Calculated properties

r²SCAN+rVV10 gives a freestanding (101)-oriented rutile TiO2 (P42/mnm) film 7 cation layers thick (unpassivated) (remark: not checked against measurements) an average bond length d_avg of surface O coordinated to 2 metal atoms of 1.84 Å, an average net atomic charge (Bader) of surface oxygen with 2 cation neighbors of -1.10 e, an average bond length d_avg of surface O coordinated to 3 metal atoms of 2.01 Å and an average net atomic charge (Bader) of surface oxygen with 3 cation neighbors of -1.22 e.